Computed values

| crystal | symmetry | theory | result |
|---|---|---|---|
| MgHg2CdSe4 | I-42m | HSE06 with spin–orbit coupling | undoped Seebeck coefficient α at 600 K (scattering rate ∝ DOS) -859 μV K⁻¹; undoped Seebeck coefficient α at 900 K (scattering rate ∝ DOS) -565 μV K⁻¹ |
| In2GeTe | I-42d, no. 122 | HSE06 with spin–orbit coupling | undoped Seebeck coefficient α at 300 K (scattering rate ∝ DOS) -599 μV K⁻¹; undoped Seebeck coefficient α at 600 K (scattering rate ∝ DOS) -280 μV K⁻¹; undoped Seebeck coefficient α at 900 K (scattering rate ∝ DOS) -178 μV K⁻¹ |
| YBi2O4Br | P4/mmm, no. 123 | r2SCAN with spin–orbit coupling | undoped Seebeck coefficient α at 900 K (scattering rate ∝ DOS) -881 μV K⁻¹ |
| NbRuSb half-Heusler | - | HSE06 with spin–orbit coupling | undoped Seebeck coefficient α at 600 K (scattering rate ∝ DOS) -775 μV K⁻¹; undoped Seebeck coefficient α at 900 K (scattering rate ∝ DOS) -525 μV K⁻¹ |